Compound & Space group & Case & measured & Theory & Remark & Result \\
\hline
WAlO4 & No. 65 & [001] axis strained uniaxially by -4.5% & - & DFT-HSE06 & - & density of states within about 0.2 eV of the Fermi energy 0.084 states/eV per atom; ΔE vs. the undeformed cell 27.89 meV/atom; uniaxial normal stress (compression negative) -20.82 GPa \\
LuBiO2S & No. 156 & - & - & DFT-r2SCAN & - & minimum optical phonon frequency ω_min at the Γ point (imaginary modes negative) 78.87 1/cm; κl,avg (300 K) 5.203 W/m-K; lattice thermal conductivity perpendicular to the c axis at 300 K 5.422 W/m-K; lattice thermal conductivity in the c direction at 300 K 4.765 W/m-K; direction-averaged lattice contribution to the thermal conductivity at 300 K with every element isotopically pure 5.207 W/m-K \\
CdPb2S3 & No. 71 & - & - & AM05 & - & theoretical minimum direct band gap 1.244 eV \\
TaTiMn & No. 74 & - & - & DFT-PBEsol & doubtful: it relaxed to a cell whose proportions differ from the given one's by over 8% & minimum optical phonon frequency ω_min at the Γ point (imaginary modes negative) 111.3 1/cm \\
Pt2MgGa & No. 123 & - & - & PET-OMat-S (machine-learned potential) & - & compression modulus 140 GPa \\
hexagonal zinc monoselenide & - & at 4 GPa & ZnSe (wurtzite, P63mc) at ambient pressure: band gap = 2.83 eV & DFT (LDA) & - & theoretical minimum direct band gap 1.493 eV \\
Cs2KCuF6 double perovskite & - & -2.4% (111) biaxial strain & - & DFT-r2SCAN & - & magnetic moment per atom 0.20 μB/atom \\
TaCoAl5 & No. 123 & - & - & HISS & - & compression modulus 146 GPa \\
HfZrMoN2 & No. 160 & - & - & HSEsol & - & atomic volume 12.7 Å³ per atom \\
Rb2ThAu2Te4 & C2/m & - & - & DFT-HSE06 & - & theoretical Eg 1.43 eV \\
AuCu2SiS4 & No. 121 & - & - & r2SCAN+D3(BJ) & - & density of states within about 0.2 eV of the Fermi energy 0.648 states/eV per atom \\
Sc2Ni3Pt & R-3m & - & - & DFT-r2SCAN & - & density of states within about 0.2 eV of the Fermi energy 0.709 states/eV per atom \\
HfNbC & No. 160 & - & - & SOGGA & - & atomic volume 14.7 Å³ per atom \\
indium(II) sulfide (InS) & No. 166 & - & InS (orthorhombic, Pnnm): band gap = 2.07 eV (4.2 K) & HSE06+D3 & - & theoretical Eg 1.76 eV \\
SrIrNiZn & No. 160 & - & - & HISS+SOC & - & density of states within about 0.2 eV of the Fermi energy 0.366 states/eV per atom; average Fermi velocity 5.908 10⁵ m/s \\
platinum ditelluride (PtTe2) & No. 139 & - & - & DFT (LDA) & - & density of states within about 0.2 eV of the Fermi energy 0.700 states/eV per atom \\
CdZn2STeSe & C2 & - & - & PBEsol+D3 & doubtful: it includes the strain energy of another functional's geometry & enthalpy of formation -0.55 eV/atom \\
theta-MnN & I4/mmm & +2.4% biaxial strain in the (001) plane, other dimensions held & - & WC & - & magnetic moment per atom 0.00 μB/atom \\
CdSbAs & No. 160 & - & - & PET-OMat-S (machine-learned potential) & - & highest zone-center phonon frequency of the computed cell 160.1 1/cm \\
NbV2Zn3 & No. 12 & - & - & DFT-PBEsol & - & Debye characteristic temperature from elastic data 374.6 K \\
chalcopyrite zinc silicon nitride & - & -1.2% (001) biaxial strain & - & DFT-r2SCAN & - & atomic volume 10.1 Å³ per atom \\
Ti2CuAl5 & No. 65 & - & - & EAM (force field) & - & Voigt–Reuss–Hill shear modulus 31.23 GPa; Young's modulus E in the Hill approximation 80.94 GPa; polycrystalline Poisson's ratio ν (Hill average) 0.296; longitudinal wave velocity of the polycrystalline aggregate 5.372 km s⁻¹; transverse elastic wave velocity in the polycrystal 2.893 km s⁻¹; Debye characteristic temperature from elastic data 378.7 K \\
LiMgCuSn & No. 216 & - & - & PET-OMAD-S (machine-learned potential) & - & longitudinal wave velocity of the polycrystalline aggregate 4.142 km s⁻¹; transverse elastic wave velocity in the polycrystal 2.106 km s⁻¹; Debye characteristic temperature from elastic data 277.5 K \\
K2NiF4-type Rb2MgF4 & - & [100] axis strained uniaxially by +3% & - & DFT-r2SCAN & without LO-TO splitting & highest optical phonon frequency at Γ 442 1/cm \\
TeSeO6 & R-3 & +2.4% uniaxial strain along [0001] & - & G0W0+BSE & - & refractive index at 589 nm including excitonic effects 2.379 \\
CH2N4 & No. 1 & at 6 GPa & - & rVV10 & - & theoretical Eg 4.42 eV \\
Cd4MnSe2Te3 & No. 44 & - & - & r2SCAN+rVV10 & not the ground state; doubtful: it includes the strain energy of another functional's geometry & enthalpy of formation -0.59 eV/atom \\
MnPd2PtO6 & No. 65 & - & - & DFT-HSE06 & doubtful & theoretical Eg 0.28 eV \\
CsIn2 & No. 74 & - & - & DFT-HSE06 & without LO-TO splitting & highest optical phonon frequency at Γ 103 1/cm \\
TiMoGe & No. 129 & - & - & PET-OMAD-S (machine-learned potential) & - & enthalpy of formation -0.27 eV/atom \\
MgAu2Al & No. 123 & - & - & DFT-PBEsol & - & atomic volume 16.5 Å³ per atom \\
TiWPtCu & No. 47 & - & - & MACE-MPA-0 (machine-learned potential) & doubtful: it relaxed to a cell whose proportions differ from the given one's by over 8% & atomic volume 14.6 Å³ per atom \\